Formula  Space group  Functional  Result
Ti₂TaP₂  #127  r2SCAN meta-GGA  electric field gradient (EFG) V_zz at titanium nuclei 2.48 ×10²¹ V/m²; η_Q(Ti) 0.12; Ti quadrupolar coupling magnitude 14.8 MHz; highest Ti NQR frequency 3.17 MHz; electric field gradient (EFG) V_zz at tantalum nuclei -6.80 ×10²¹ V/m²; η_Q(Ta) 0.00
La₂AgCuO₂Se₂  #115  GW (G₀W₀@r²SCAN)  VBM quasiparticle weight Z 0.75; renormalisation factor Z at the conduction-band minimum 0.80
FeNb₂Se₄  #12  r2SCAN meta-GGA  electric field gradient (EFG) V_zz at iron nuclei 13.7 ×10²¹ V/m²; η_Q(Fe) 0.25; electric field gradient (EFG) V_zz at niobium nuclei -2.53 ×10²¹ V/m²; η_Q(Nb) 0.83; Nb quadrupolar coupling magnitude 19.6 MHz; highest Nb NQR frequency 3.08 MHz
Tl₂UCl₅F  #8  r²SCAN+rVV10  valence-band effective DOS at 300 K 6.4e+20 cm^-3; VB1–VB2 splitting in the spin channel of the VBM 0.09 eV; depth of the opposite-spin valence-band top below the VBM 2.08 eV
Sr₂TiF₇  #14  r²SCAN+U  depth of the other spin channel's band edge below the valence band maximum 3.90 eV; energy separation between the spin-up and spin-down conduction band minima 0.73 eV
Ba₆AgAu₅  #71  r2SCAN meta-GGA  ħω_p (intraband, unscreened) 4.83 eV; lowest principal unscreened plasma frequency 4.77 eV; lowest-energy plasmon 2.97 eV; width of the transparency window above the plasmon 0.00 eV; Q_LSP (−ε′/ε″) at 633 nm 0.13; fraction of incident sunlight absorbed by an opaque specimen 47 %
BaCaAsH  #186  HSE06 hybrid DFT  computed E_gap 2.39 eV
Pd4AuAl  C2/m  r2SCAN meta-GGA  mean interband ε″ (800–2500 nm) 34
LiMn₂(P₂O₇)₂  #1  r²SCAN+U  effective mass of electrons 2.10 m₀
Y₄CoSe₃  #13  r2SCAN meta-GGA  second-order elastic constant C11 132 GPa; second-order elastic constant C12 35.0 GPa; second-order elastic constant C13 47.1 GPa; second-order elastic constant C22 124 GPa; second-order elastic constant C23 44.4 GPa; second-order elastic constant C33 110 GPa
VRuGe  P-3m1  r2SCAN meta-GGA  electric field gradient (EFG) V_zz at ruthenium nuclei 2.02 ×10²¹ V/m²; η_Q(Ru) 0.00; Ru quadrupolar coupling magnitude 22.5 MHz; highest Ru NQR frequency 6.75 MHz; electric field gradient (EFG) V_zz at germanium nuclei 0.69 ×10²¹ V/m²; η_Q(Ge) 0.00
Nb₆FeRh  #200  r2SCAN meta-GGA  second-order elastic constant C11 363 GPa; second-order elastic constant C12 107 GPa; second-order elastic constant C44 61.3 GPa